Calculated properties

Cs2ZrO3 [Cmcm] was studied in r2SCAN+rVV10, averaged at 300 K, where its ⟨m_h*⟩ equals 3.74 m_e.
monoclinic CsCu₂HO₂ [Cm] was studied in HSE06, where its theoretical VBM–CBM gap equals 2.38 eV.